DFT results

When NdScSb (neodymium scandium antimonide) in I4/mmm, no. 139 is calculated with r2SCAN+rVV10, the modulus of the antimony nuclear quadrupole coupling e²Qq/h is 5.06 MHz and the highest-frequency Sb NQR line is 1.52 MHz.
When the Sr-Mg-Al compound Sr6MgAl in I4/mmm, no. 139 is calculated with r2SCAN meta-GGA, the modulus of the aluminum nuclear quadrupole coupling e²Qq/h is 1.36 MHz and the highest-frequency Al NQR line is 0.407 MHz.
When CuMnScSe3 (copper manganese scandium selenide) in P21/m, no. 11 is calculated with r2SCAN meta-GGA, the modulus of the manganese nuclear quadrupole coupling e²Qq/h is 15.1 MHz, the highest-frequency Mn NQR line is 4.01 MHz, the Vzz(Sc) is 0.79 ×10²¹ V/m², the ηQ(Sc) is 0.04, the modulus of the scandium nuclear quadrupole coupling e²Qq/h is 4.21 MHz and the highest-frequency Sc NQR line is 0.901 MHz.
When the Ti-Au-Zn compound Ti2AuZn in Pmmm, no. 47 is calculated with r2SCAN meta-GGA, the modulus of the zinc nuclear quadrupole coupling e²Qq/h is 14.2 MHz and the highest-frequency Zn NQR line is 4.24 MHz.